Simulation summary

Ir2NiSr3O9 in P-3m1 by r²SCAN+U -> saturation magnetization 0.38 T, spin polarization P at the Fermi energy -100 %